[BEEF-vdW] InFBrI (space group No. 160): volume = 28 Å³/atom